With HSE06 with spin–orbit coupling, we obtain for holes in the valence band of Bi$_3$AsSe$_3$ (P2$_1$/m) a Seebeck coefficient at 600 K (doping 1e+18 per cm³) of -14 μV/K. With r²SCAN, we obtain for gold-197 Mössbauer spectra of PdAuSe$_4$ (C2/m) a quadrupole splitting (Au) of -1.95 mm/s, a field gradient Vzz (Au) of -18.3 ×10²¹ V/m² and a field gradient's asymmetry (Au) of 0.05. Calculations on Ni$_3$Cu$_4$Au$_2$ (C2/m) with r²SCAN yield a field gradient Vzz (Au) of -3.20 ×10²¹ V/m², a field gradient's asymmetry (Au) of 0.75, a quadrupole coupling size (Au) of 42.3 MHz and a highest NQR line (Au) of 23.1 MHz. With r2SCAN with spin–orbit coupling, we obtain for FeMoO4F (P4/nmm) a magnetic anisotropy constant of -0.24 MJ/m³ and a magnetic anisotropy energy of -0.14 meV per magnetic atom. With r2SCAN with HSE06 band edges, we obtain for an interstitial Cu atom in beryllium oxide (P4$_2$/mnm) (defect formation energy minimized over growth conditions) (remark: further charges may be stable) a formation energy with Fermi level at valence band top (charge +3) of -1.35 eV. With r²SCAN, we obtain for BGGS (P1) a rms displacement along one axis at 298 K (Ba) of 0.151 Å, a rms displacement along one axis at 298 K (Ga) of 0.102 Å, a rms displacement along one axis at 298 K (Ge) of 0.097 Å and a rms displacement along one axis at 298 K (S) of 0.110 Å. With r2SCAN with HSE06 band edges, we obtain for a Nb dopant on a Mo site in majindeite (Mg$_2$Mo$_3$O$_8$) (defect formation energy minimized over growth conditions) a formation energy with Fermi level at valence band top (charge +1) of -0.05 eV, a formation energy with Fermi level at valence band top (charge 0) of 1.05 eV and a formation energy with Fermi level at valence band top (charge -1) of 2.92 eV. With r2SCAN+rVV10 and r2SCAN, we obtain for ordered AgInSe$_{0.5}$S$_{1.5}$ (C2) a hole polaron mass of 0.55 m_e.